First-principles data

a-InGaZnO4 containing one V_O (cooling rate = 270 K/ps), mean for oxygen sites bound to 3 In
functional: r2SCAN
remark: a learned potential made the glass; not checked against measurements
energy relative to the average O site (charge +2): -0.06 eV

amorphous In2O3, In atom (bonded to 6 O; 2.86 Å from the defect) at interstitial H (charge -1; as a hydroxyl; nearest metals In at 2.6 Å, In at 2.7 Å, In at 2.7 Å, In at 2.8 Å and In at 2.9 Å)
functional: HSE06 on r2SCAN geometries
remark: such values missed their lab check, which had only other elements; a learned potential made the glass; it may ionize in a larger cell; metals trap two of the electrons, and in HSE06 such forms are almost never as stable as charge +1
quadrupole coupling C_Q of ¹¹⁵In: 296 MHz

low quartz (silica), complex formed by a C substitutional on O and a C substitutional on Si, charge -1, spin 1/2, about C1 symmetry, nucleus: O with 1 C at 1.42 Å and 1 Si at 1.61 Å, 2.41 Å from the atom with the most spin
functional: r2SCAN on HSE06 geometries
remark: this charge is never the stable one
quadrupole coupling eQVzz/h of ¹⁷O: -9.76 MHz
net spin on the atom (in its Voronoi cell): 0.019 electrons

gas-phase dissociative ionization e⁻ + SnF4(py) → SnF4 + pyridine⁺ + 2 e⁻, py: pyridine
functional: r2SCAN-D4//ωB97X-D3(BJ)
remark: not checked against measurements
thermochemical threshold energy at 0 K: 10.17 eV